Calculated properties

Calculations on Pb on Zn's site in Zn4SeS3 (space group P-43m) (an ordered alloy) with DFT-r2SCAN yield a lead Bader net charge at a total defect charge of +2 of 1.22 e, a lead Bader net charge at a total defect charge of +1 of 1.07 e and a lead Bader net charge at a total defect charge of 0 of 0.98 e.

With DFT-r2SCAN, we obtain for the point defect Pb_Ga in ordered Ga0.75Al0.25P (space group P-43m) (an ordered alloy) a lead Bader net charge at a total defect charge of +1 of 0.75 e, a lead Bader net charge at a total defect charge of 0 of 0.69 e and a lead Bader net charge at a total defect charge of -1 of 0.65 e.